Calculated properties

According to DFT (LDA), MnFe in P6mm (remark: doubtful: it includes the strain energy of another functional's geometry) has a relative energy E$_{rel}$ (reference: P-3m1 ordering) of 515.7 meV atom⁻¹.
At the BLYP level, ZrTaCSn in P3m1 (P3m1 order with 33% unlike pairs) (remark: doubtful: it includes the strain energy of another functional's geometry) shows a relative energy E$_{rel}$ (reference: P-3m1 ordering) of 9.202 meV atom⁻¹.
According to r2SCAN+D3(BJ), LiScTe$_2$ in Imm2 has a relative energy E$_{rel}$ (reference: P-3m1 ordering) of 42.32 meV atom⁻¹.
According to DFT (LDA), AlGaN$_2$ in P3m1 (remark: doubtful: it includes the strain energy of another functional's geometry) has a relative energy E$_{rel}$ (reference: P-3m1 ordering) of 3.208 meV atom⁻¹.
At the DFT-HSE06 level, Ag$_2$InGaO$_4$ in P-31m (remark: doubtful: it includes the strain energy of another functional's geometry) shows a relative energy E$_{rel}$ (reference: P-3m1 ordering) of -27.87 meV atom⁻¹.
At the DFT-PBEsol level, SnPt$_3$Te$_8$ in C2/m shows a relative energy E$_{rel}$ (reference: P-3m1 ordering) of 11.54 meV atom⁻¹.
According to HSEsol+SOC, Zr$_3$TaC$_2$ in C2/m (remark: doubtful: it includes the strain energy of another functional's geometry) has a relative energy E$_{rel}$ (reference: P-3m1 ordering) of -15.31 meV atom⁻¹.
According to DFT (LDA), Pd$_2$AuCuSn$_4$ in P312 (remark: doubtful: it includes the strain energy of another functional's geometry) has a relative energy E$_{rel}$ (reference: P-3m1 ordering) of 13.31 meV atom⁻¹.